cubic barium titanate by Meep, on r2SCAN with the gap of HSE06 => polarization extinction ratio (PER) of the wire grid at 248 nm 29.0 dB, wire-grid polarizer transmittance at 248 nm 43 %
Li5Cu2Ni3O10 in P-1, gap: own, wavelength: 248, period: 100, width: 30, height: 150 by Meep, on r2SCAN => polarization extinction ratio (PER) of the wire grid at 248 nm 11.2 dB, wire-grid polarizer transmittance at 248 nm 37 %
calcium ferrite-type NaTi₂O₄ by Meep, on r2SCAN => polarization extinction ratio (PER) of the wire grid at 248 nm 31.7 dB, wire-grid polarizer transmittance at 248 nm 45 %
BaAg₂Sn₂ in I4/mmm by Meep, on r2SCAN+rVV10 => polarization extinction ratio (PER) of the wire grid at 248 nm 22.4 dB, wire-grid polarizer transmittance at 248 nm 44 %
KFeMo₂O₈ in P3̄m1 by Meep, on r2SCAN+U with the gap of HSE06 => polarization extinction ratio (PER) of the wire grid at 248 nm 9.6 dB, wire-grid polarizer transmittance at 248 nm 67 %
CaNiZn in P6̄2m by Meep, on r2SCAN => polarization extinction ratio (PER) of the wire grid at 248 nm 12.0 dB, wire-grid polarizer transmittance at 248 nm 36 %
Hf₂ZnN in Cmcm by Meep, on r2SCAN => polarization extinction ratio (PER) of the wire grid at 248 nm 24.8 dB, wire-grid polarizer transmittance at 248 nm 44 %
Cr₂TeO₆ in P4₂/mnm by Meep, on r2SCAN+U with the gap of HSE06 => polarization extinction ratio (PER) of the wire grid at 248 nm 6.1 dB, wire-grid polarizer transmittance at 248 nm 80 %